Simulation summary

Crystal & Symmetry & Case & Functional & Remark & Result \\
\hline
orthorhombic Ir$_2$Co$_3$Rh & Pmm2, orthorhombic & - & PBEsol+DMFT & - & largest screened d-shell local moment in the paramagnetic phase 0.718 μB; maximum instantaneous local moment of a d shell 1.641 μB; quasiparticle mass renormalisation 1.710 \\
tetragonal SrRuNiSi$_2$ (100) & I-4m2, tetragonal & 6.0 Å film & r2SCAN & - & density of states within about 0.2 eV of the Fermi energy 0.446 states/eV per atom \\
wurtzite MgSe & - & Bi substitutional on Mg (Bi$_{Mg}$), 1 in 24 & HSE06 & - & lattice parameter a 4.251 Å; unit-cell parameter c 6.867 Å; mean dopant–neighbour distance over the 4 closest atoms 2.946 Å; change in cell volume per atom 1.853 % \\
TlSe-type TlS (100) & - & 11.5 Å film & PBEsol & - & electron affinity χ 4.67 eV \\
monoclinic Sc$_2$Zr$_2$N$_3$ (001) & C2/m, monoclinic & 10.9 Å film & r2SCAN & - & density of states within about 0.2 eV of the Fermi energy 0.528 states/eV per atom \\
monoclinic Ga$_5$SnP$_2$As$_2$Sb$_2$ & Cm, monoclinic & far pair & WC & - & calculated HOMO-LUMO gap 0.000 eV \\
cubic AuCr$_4$GaS$_8$ & F-43m, cubic & neutral missing Cr atom (v$_{Cr}$), 28-atom cell & PBEsol & not the ground state & density of states within about 0.4 eV of the Fermi energy 0.329 states/eV per atom; degree of spin polarisation around E$_F$ 72.91 %; net spin magnetic moment per cell 17.94 μB; maximum local spin moment 2.681 μB \\
BaAgCuSb2 & P4/nmm & - & PET-OMat-S (machine-learned potential) & without LO-TO splitting & highest-frequency Γ mode without LO–TO splitting 163 cm^-1 \\
hexagonal NiS (10-10) & - & 11.8 Å film & PET-MAD-S 1.6 (machine-learned potential) & - & surface energy σ 0.44 J m-2 \\
CoBiAsO5 & P-1 & neutral O vacancy (site 1 of 5), 32-atom cell, from the pure elements & r²SCAN+rVV10 & - & E$_{form}$ 2.75 eV \\
monoclinic Ru$_5$NiPt$_2$ & C2/m, monoclinic & - & r2SCAN & - & density 14.49 g cm⁻³; mean nearest-neighbour distance 2.664 Å; lattice parameter a 9.338 Å; lattice constant b 5.337 Å; unit-cell parameter c 4.681 Å; angle between the a and c axes of the conventional cell 110.3 degrees \\
Ti3B3N & Cmcm & (001) surface, 6.0 Å film & PBEsol & - & work function Φ 3.93 eV \\